| Formula | System | Theory | Remark | Electric quadrupole coupling constant C_Q of the O-17 nucleus [MHz] |
|---|---|---|---|---|
| amorphous 2:1:1 indium-gallium-zinc oxide | O atom (bonded to 2 In and 2 Zn; 2.94 Å from the defect) at an O vacancy holding one H (charge +1; as H on metal; the missing O was bonded to 2 In and 2 Zn; nearest metals Zn at 2.0 Å, In at 2.2 Å, In at 2.2 Å, Zn at 2.5 Å and Zn at 3.5 Å) | HSE06 on r2SCAN geometries | such values missed their lab check; a learned potential made the glass | -2.11 |
| a-InGaO (In:Ga = 1:2) | O atom (bonded to 2 In and 2 Ga; 2.91 Å from the defect) at an O vacancy holding one H (charge -1; as H on metal; the missing O was bonded to 2 In and 2 Ga; nearest metals Ga at 1.9 Å, Ga at 2.4 Å, In at 2.5 Å, In at 2.6 Å and In at 2.7 Å) | LAK on r2SCAN geometries | such values missed their lab check; a learned potential made the glass; metals trap two of the electrons, and in HSE06 such forms are almost never as stable as charge +1 | -2.83 |